Calculated properties

Mg-In compound MgIn [Fd-3m, No. 227]; r²SCAN; average interband ε_2 from 800 to 2500 nm: 48.5; average C_abs/V of a small sphere in water (λ = 700–1350 nm): 1.2 μm² per μm³; average C_abs/V of a small sphere in water (λ = 400–700 nm): 5.8 μm² per μm³
CuAl6Ge2 (copper aluminum germanide) [P-62m, No. 189]; r²SCAN; average interband ε_2 from 800 to 2500 nm: 75.5; average C_abs/V of a small sphere in water (λ = 700–1350 nm): 2.3 μm² per μm³; average C_abs/V of a small sphere in water (λ = 400–700 nm): 6.3 μm² per μm³
LaIrAs (lanthanum iridium arsenide) [I41md, No. 109]; r²SCAN; average interband ε_2 from 800 to 2500 nm: 20.2; average C_abs/V of a small sphere in water (λ = 700–1350 nm): 5.5 μm² per μm³; average C_abs/V of a small sphere in water (λ = 400–700 nm): 15.9 μm² per μm³
Ti-Mo-Re compound TiMoRe2 [R3m, No. 160]; r²SCAN; average interband ε_2 from 800 to 2500 nm: 75.6; average C_abs/V of a small sphere in water (λ = 700–1350 nm): 3.0 μm² per μm³; average C_abs/V of a small sphere in water (λ = 400–700 nm): 9.4 μm² per μm³
Ag-In-Ga compound Ag3In8Ga [C2, No. 5]; r²SCAN; average interband ε_2 from 800 to 2500 nm: 82.9; average C_abs/V of a small sphere in water (λ = 700–1350 nm): 2.0 μm² per μm³; average C_abs/V of a small sphere in water (λ = 400–700 nm): 7.8 μm² per μm³
CoTi2NbS6 (cobalt titanium niobium sulfide) [R-3, No. 148]; r²SCAN; average interband ε_2 from 800 to 2500 nm: 17.6; average C_abs/V of a small sphere in water (λ = 700–1350 nm): 7.7 μm² per μm³; average C_abs/V of a small sphere in water (λ = 400–700 nm): 16.8 μm² per μm³
MnSb7 (manganese antimonide) [R-3m, No. 166]; r²SCAN; average interband ε_2 from 800 to 2500 nm: 99.9; average C_abs/V of a small sphere in water (λ = 700–1350 nm): 1.4 μm² per μm³; average C_abs/V of a small sphere in water (λ = 400–700 nm): 5.1 μm² per μm³
V-Ru-Rh-Ir compound VRuRh6Ir [Fmm2, No. 42]; r²SCAN; average interband ε_2 from 800 to 2500 nm: 109.0; average C_abs/V of a small sphere in water (λ = 700–1350 nm): 1.7 μm² per μm³; average C_abs/V of a small sphere in water (λ = 400–700 nm): 6.3 μm² per μm³
O3-NaTiO2 [R-3m]; r²SCAN; average interband ε_2 from 800 to 2500 nm: 3.0; average C_abs/V of a small sphere in water (λ = 700–1350 nm): 28.9 μm² per μm³; average C_abs/V of a small sphere in water (λ = 400–700 nm): 2.8 μm² per μm³
In3Ga4 [Pbcm]; r²SCAN; average interband ε_2 from 800 to 2500 nm: 117.8; average C_abs/V of a small sphere in water (λ = 700–1350 nm): 0.9 μm² per μm³; average C_abs/V of a small sphere in water (λ = 400–700 nm): 3.7 μm² per μm³
V-Ru-Ir compound VRuIr6 [P4332, No. 212]; r²SCAN; average interband ε_2 from 800 to 2500 nm: 100.4; average C_abs/V of a small sphere in water (λ = 700–1350 nm): 2.1 μm² per μm³; average C_abs/V of a small sphere in water (λ = 400–700 nm): 6.9 μm² per μm³
La4NdO3 (lanthanum neodymium oxide) [P63/mmc, No. 194]; r²SCAN; average interband ε_2 from 800 to 2500 nm: 38.0; average C_abs/V of a small sphere in water (λ = 700–1350 nm): 8.2 μm² per μm³; average C_abs/V of a small sphere in water (λ = 400–700 nm): 33.9 μm² per μm³